Simulation summary

formula	space group	theory	closest atom–atom distance [Å]
Mg5Pd6Sn	No. 10	r2SCAN	2.734
Cd4SSe3	C2/m	r2SCAN	2.760